Calculated properties

Q: What does r2SCAN give for VW₃N₄ [P-6m2]?
A: The elastic stiffness c33 is 766.7 GPa, the elastic stiffness c44 is 155.4 GPa, the Hill-averaged Poisson ratio is 0.275, the polycrystalline longitudinal sound velocity is 6.854 km/s, the polycrystalline shear wave velocity is 3.818 km/s and the Debye characteristic temperature from elastic data is 591.6 K.

Q: What does PBE give for B1 lanthanum monosulfide?
A: The E_form is -2.16 eV atom⁻¹.
In the lab, it shows a formation enthalpy of -2.448 eV/atom (cubic, 298 K).

Task: estimate the rSCAN result for α-germanium monotelluride ((0001) plane strained biaxially by +1%).
Answer: calculated energy gap 0.66 eV
Experimentally, unstrained GeTe (R3m) has an optical gap of 0.8 eV (crystalline, approximate absorption edge, probably Burstein-shifted above the true gap).

Q: What does PBEsol give for aurous sulfide [Pn-3m] (at a pressure of 2 GPa)?
A: The direction-averaged hole mass mh (harmonic mean) is 0.371 mₑ.

Task: estimate the LDA result for RuMo [P-6m2].
Answer: calculated energy gap 0.00 eV
In experiments on Mo0.5Ru0.5 (alloy), the band gap is 0 eV (a metal, no gap).

Task: estimate the PBE result for antifluorite disodium oxide (-2% uniaxial deformation along [001]).
Answer: electron effective mass m* 0.33 mₑ

Task: estimate the PBEsol result for cubic Na3SbSe4 [I-43m] (+1% biaxial strain in the (001) plane).
Answer: calculated energy gap 0.87 eV

Task: estimate the r2SCAN result for beta-cristobalite silicon dioxide [I-42d] ((001) plane strained biaxially by +3%) (remark: doubtful).
Answer: out-of-plane strain normal to (001) -0.985 %